Calculated properties

Task: estimate the BEEF-vdW result for orthorhombic Cl4CsKPd in Pmmm (+3% biaxial strain in the (001) plane).
Answer: atomic volume 37.2 A^3/atom

Task: estimate the RS-DDH result for BaSrCdTeO6 in Cm.
Answer: calculated E_g^dir 3.871 eV

Q: What does DFT-HSE06 give for hexagonal MoN4NbTi2 in P-6m2?
A: The calculated bandgap energy is 0.00 eV.

Q: What does DFT-r2SCAN give for monoclinic Be2SSe3Zn2 in Cm?
A: The formation energy is -0.92 eV atom⁻¹.

Q: What does DFT-PBEsol give for rhombohedral HfN2Zn in R-3m (remark: doubtful: two programs disagree under PBEsol)?
A: The total-energy difference E − E_P3m1 is 104.5 meV atom⁻¹.

Task: estimate the DFT-PBEsol result for orthorhombic AgAu2Ni2Sn in Imm2.
Answer: mean density of states in a window of roughly ±0.4 eV centred on E_F 0.777 states/eV per atom and max. Γ phonon freq. (computed cell) 291.2 cm-1

Q: What does DFT-HSE06 give for tetragonal GaPd2Si in P4/mmm?
A: The calculated bandgap energy is 0.00 eV.

Task: estimate the rVV10 result for monoclinic Mo3S3Se2Te in Cm (-1.5% biaxial strain in the (001) plane).
Answer: calculated E_g^dir 1.229 eV

Task: estimate the N12 result for monoclinic Pb3S2Se4Sn3 in C2 (+1% biaxial strain in the (010) plane).
Answer: atomic volume 27.6 A^3/atom

Q: What does SCAN+rVV10 give for tetragonal Ru2TaZr in P4/mmm?
A: The mean density of states in a window of roughly ±0.2 eV centred on E_F is 0.765 states/eV per atom.

Q: What does optB88-vdW+SOC give for tetragonal NbO4Ti in I-4m2?
A: The magnetic moment is 0.10 μB/atom.

Q: What does DFT-HSE06 give for hexagonal Hf2N6NbV3 in P-6m2 (on the lattice of Hf2Ta3NbN6)?
A: The calculated bandgap energy is 0.00 eV.

Task: estimate the WC result for LuRu2 in Fd-3m.
Answer: mean density of states in a window of roughly ±0.2 eV centred on E_F 1.134 states/eV per atom

Task: estimate the MS-PBEl result for orthorhombic IrTi5 in Cmmm.
Answer: mean density of states in a window of roughly ±0.2 eV centred on E_F 1.281 states/eV per atom

Q: What does Stillinger-Weber (force field) give for rhombohedral Hg7S5Te2 in R3m (remark: without LO-TO splitting)?
A: The maximum zone-center phonon frequency (no LO-TO splitting) is 341 cm-1.

Q: What does DFT-r2SCAN give for cubic Cl6Cs2SnZn in Fm-3m?
A: The atomic volume is 29.3 A^3/atom.